First-principles data

Formula	Space group	Method	Remark	Maximum zone-center phonon frequency (no LO-TO splitting) [cm⁻¹]
Pd3Ni3Ge2Si	P-62m	PBEsol	without LO-TO splitting	397